Simulation summary

When an amorphous solid of 70.0% TeO2, 19.0% WO3, 7.0% Na2O, 4.0% Nb2O5 by moles is calculated with r²SCAN+rVV10 (remark: a learned potential made the glass), the harmonic heat capacity (100 K) is 0.183 J/(g K), the harmonic heat capacity (150 K) is 0.255 J/(g K), the harmonic heat capacity (200 K) is 0.308 J/(g K), the harmonic heat capacity (250 K) is 0.348 J/(g K), the harmonic heat capacity (300 K) is 0.377 J/(g K) and the harmonic heat capacity (400 K) is 0.415 J/(g K).
When a-Ag$_{15}$Sb$_{21}$Te$_{56}$Se$_{8}$ is calculated with r²SCAN+rVV10 (remark: a learned potential made the glass), the harmonic heat capacity (500 K) is 0.207 J/(g K) and the harmonic heat capacity (600 K) is 0.208 J/(g K).